Computed values

CuRhS4 (space group P21/c, No. 14); r2SCAN; D_calc 5.14 g/cm^3; energy above the lowest-energy combination of other phases 8 meV/atom; cohesive energy 3.92 eV/atom; N(E_F) 0.31 per eV per atom